First-principles data

According to ωB97M-V/SMD//B3LYP-D4 with no outer waters, [Fe(CH<sub>2</sub>N<sub>5</sub>)(OH)(H<sub>2</sub>O)<sub>4</sub>](aq) (octahedral, quintet, ligand bound by 1 ring N; ligand, in any protonation state: 5-aminotetrazolate) has a Wiberg index of the bond between iron and the ligand's endocyclic nitrogen of 0.21, a Wiberg bond index (WBI) between Fe and the hydroxo ligand of 0.37, a minimum iron–water Wiberg bond index of 0.11 and a max. WBI(Fe–OH2) of 0.12.